Calculated properties

crystal; symmetry; system; theory; remark; E_vac − E_VBM [eV]; lab value
hexagonal gallium phosphide; -; (11-20) slab, film 3.8 angstroms in thickness; LDA; -; 5.77; GaP (F-43m): ionisation energy 6 eV (approximate)
monoclinic WMoS3Se; P2/m; sheet, 1L; rev-vdW-DF2; doubtful; 5.66; -
monoclinic GaAlS2Se; Cm; (010) slab, film 9.3 angstroms in thickness; r2SCAN+rVV10; doubtful: the cells may differ in a second way, such as a distortion that only some of them made, so their differences needn't come from the stated change; 6.34; -
monoclinic Rb2CaSn2Se4; C2/m; (010) slab, film 8.3 angstroms in thickness; r²SCAN; -; 4.31; -
Cd4ZnS5; -; (010) film, ≈10-Å-thick layer, film plane {110} in the underlying cubic frame, outermost S exchanged for Te; LDA; -; 4.97; -
rhombohedral Cd2Hg3S2Te3; R3m; (11-20) slab, film 6.6 angstroms in thickness; r²SCAN; -; 5.42; -
monoclinic InGa2P3; C2; (100) slab, film 11.8 angstroms in thickness; r2SCAN+D3(BJ)-ATM+SOC; -; 5.42; -
AuPS2; -; neutral S antisite on the P site in a sheet, cell size N_atoms = 32; HSE; doubtful; 5.78; -
Mg2AgGaS4; I-42m; (100) surface, 5.7 Å film; LDA; -; 6.09; -
calcium magnesium oxide; -; (010) film, thickness: approx. 9 Å; HSEsol; -; 5.34; -
rhombohedral FrLuS2; R-3m; (11-20) slab, film 6.0 angstroms in thickness; sX-LDA; -; 4.25; -
BaWN3; C2/m; (110) surface, 14.9 Å film; optB88-vdW; -; 2.80; -
monoclinic Ga8Te3Se5; Cm; sheet, 1L; HISS; doubtful; 6.30; -
LiCrGe2O6; C2/c; (001) surface, 10.2 Å film; HISS; -; 7.88; -
BaZnO2; Pna21; (010) surface, 7.3 Å film; HSE; -; 4.83; -
monoclinic HfPt3S8; C2/m; sheet, 1L; HISS; -; 7.23; -